DFT results

## amorphous Al2O3 with 7.2 OH/nm², reaction O-H* + MoCl5 → O-MoCl4* + HCl at a full inhibitor layer of trimethoxy(phenyl)silane (bound by SiPh(OMe)3 + H* → SiC8H11O2* + CH4O; 1.8 per nm²), less one molecule per cell,, in-plane cell area 1.11 nm²
r2SCAN+rVV10 results
remark: one patch of a glass that a learned potential made; the slab has a lower form
Bader charge of the reacting O atom at the transition state: -1.22 e
Bader charge of the reacting H atom at the transition state: 0.50 e
Bader charge of the reacting Mo atom at the transition state: 2.20 e
Bader charge of the reacting Cl atom at the transition state: -0.54 e

## amorphous SiO2 with 4.1 OH per nm², reaction O-[C3H9Si]* + LaCp3 → O-La(C5H5)2* + [C3H9Si]C5H5 (LaCp3 = tris(cyclopentadienyl)lanthanum) at a full inhibitor layer of (dimethylamino)trimethylsilane (bound by SiMe3(NMe2) + H* → SiC3H9* + C2H7N; 2.8 per nm²), less one molecule per cell,, 1.45 nm² cell
r2SCAN+rVV10 results
remark: one patch of a glass that a learned potential made; the slab has a lower form
Bader charge of the reacting O atom at the transition state: -1.61 e
Bader charge of the reacting Si atom at the transition state: 2.78 e
Bader charge of the reacting La atom at the transition state: 1.90 e
Bader charge of the reacting C atom at the transition state: -0.30 e

## amorphous HfO2 with 6.7 OH/nm², reaction O-[C3H9Si]* + LaCp3 → O-La(C5H5)2* + [C3H9Si]C5H5 (LaCp3 = tris(cyclopentadienyl)lanthanum) at a full inhibitor layer of (dimethylamino)trimethylsilane (bound by SiMe3(NMe2) + H* → SiC3H9* + C2H7N; 2.5 per nm²), less one molecule per cell,, in-plane cell area 1.19 nm²
r2SCAN+rVV10 results
remark: a spectator ligand has slipped on or left its metal; one patch of a glass that a learned potential made
Bader charge of the reacting O atom at the transition state: -1.39 e
Bader charge of the reacting Si atom at the transition state: 2.85 e
Bader charge of the reacting La atom at the transition state: 2.00 e
Bader charge of the reacting C atom at the transition state: -0.47 e

## TiN(111), with a full layer of O in the places of the next N, and H on one O in three, reaction O-H* + Ru(PhEt)(Et-chd) → O-Ru(PhEt)(Et-chd·H)* (Ru(PhEt)(Et-chd) = (1-ethyl-1,4-cyclohexadiene)(ethylbenzene)ruthenium), 0.93 nm² cell
r2SCAN+rVV10 results
Bader charge of the reacting O atom at the transition state: -1.24 e
Bader charge of the reacting H atom at the transition state: 0.06 e
Bader charge of the reacting Ru atom at the transition state: 0.62 e
Bader charge of the reacting C atom at the transition state: -0.10 e

## amorphous Ta2O5 with 4.7 OH per nm², reaction O-[C5H13O2Si]* + MoCl5 → O-MoCl4* + [C5H13O2Si]Cl at a full inhibitor layer of trimethoxy(propyl)silane (bound by Si(nPr)(OMe)3 + H* → SiC5H13O2* + CH4O; 1.6 per nm²), 1.27 nm² cell
r2SCAN+rVV10 results
remark: an unconfirmed saddle; one patch of a glass that a learned potential made; the slab has a lower form
Bader charge of the reacting O atom at the transition state: -1.08 e
Bader charge of the reacting Si atom at the transition state: 3.10 e
Bader charge of the reacting Mo atom at the transition state: 2.22 e
Bader charge of the reacting Cl atom at the transition state: -0.67 e

## amorphous MoO3 with 4.1 OH per nm² (a model of molybdenum's native oxide), reaction O-H* + Ru(PhEt)(Et-chd) → O-Ru(Et-chd)(PhEt·H)* (Ru(PhEt)(Et-chd) = (1-ethyl-1,4-cyclohexadiene)(ethylbenzene)ruthenium), 1.46 nm² cell
r2SCAN+rVV10 results
remark: one patch of a glass that a learned potential made
Bader charge of the reacting O atom at the transition state: -1.01 e
Bader charge of the reacting H atom at the transition state: 0.36 e
Bader charge of the reacting Ru atom at the transition state: 0.96 e
Bader charge of the reacting C atom at the transition state: -0.14 e

## clean Ru(0001), reaction Si(OH)(OtBu)3 → C12H27O4Si* + H* (by O-H scission; Si(OH)(OtBu)3 = tris(tert-butoxy)(hydroxy)silane) at a full inhibitor layer of aniline (bound by aniline → C6H6N* + ½ H2; 1.9 per nm²), in-plane cell area 1.57 nm²
r2SCAN+rVV10 results
Bader charge of the reacting O atom at the transition state: -1.44 e
Bader charge of the reacting H atom at the transition state: 0.11 e

## hydroxylated wz-ZnO(0001) slab with a bridging OH surface density of 5.6 nm⁻², reaction O-H* + Ru(EtCp)2 → O-Ru(EtCp)* + EtCpH (Ru(EtCp)2 = bis(ethylcyclopentadienyl)ruthenium) at a full inhibitor layer of (dimethylamino)trimethylsilane (bound by SiMe3(NMe2) + H* → SiC3H9* + C2H7N; 2.8 per nm²), less one molecule per cell,, in-plane cell area 1.44 nm²
r2SCAN+rVV10 results
remark: an unconfirmed saddle; the polar slab has an unscreened field
Bader charge of the reacting O atom at the transition state: -1.13 e
Bader charge of the reacting H atom at the transition state: 0.29 e
Bader charge of the reacting Ru atom at the transition state: 0.86 e
Bader charge of the reacting C atom at the transition state: -0.18 e

## wurtzite CoO(0001) with 5.7 bridging OH per nm² (a model of cobalt's native oxide), reaction C6H11O* + H2 → C6H12O + H* at a full inhibitor layer of 3-hexyne (bound by hexyne + H* → C6H11*; 2.8 per nm²), 1.40 nm² cell
r2SCAN+rVV10 results
Bader charge of the reacting O atom at the transition state: -1.21 e
Bader charge of the reacting C atom at the transition state: -0.18 e

## clean W(110), reaction [C2H3O2]* + WF6 → F* + [C2H3O2]WF5* at a full inhibitor layer of acetic acid (bound by AcOH → C2H3O2* + ½ H2; 7.4 per nm²), in-plane cell area 1.48 nm²
r2SCAN+rVV10 results
remark: its electronic state is in doubt
Bader charge of the reacting O atom at the transition state: -1.19 e
Bader charge of the reacting F atom at the transition state: -0.73 e